near-interface Sn_Ga plus H in an a-HfO<sub>2</sub>/a-InGa<sub>3</sub>Zn<sub>2</sub>O<sub>8</sub> stack, 1.4 Å into the amorphous InGa3Zn2O8 from interface 1 / TASK (remark: one site in one model; shallow levels aren't counted; the passivant doesn't stay bonded at the defect; includes a wider rearrangement of the stack) / stable charge across the gap of amorphous InGa3Zn2O8: 2 e
defect complex of an oxygen vacancy and an added hydrogen atom near the a-Al<sub>2</sub>O<sub>3</sub>/a-InGa<sub>3</sub>Zn<sub>2</sub>O<sub>8</sub> heterointerface, 2.0 Å into the amorphous Al2O3 from interface 1 / HISS (remark: one site in one model; shallow levels aren't counted; the passivant doesn't stay bonded at the defect; includes a wider rearrangement of the stack) / stable charge across the gap of amorphous InGa3Zn2O8: 3 e